Simulation summary

diffusion of the pair of substitutional C and a vacancy on Si sites along the (110) twin boundary in MnP-type NiSi by RPBE (remark: not checked against measurements) -> segregation energy from the same defect in bulk NiSi (negative if bound) -1.53 eV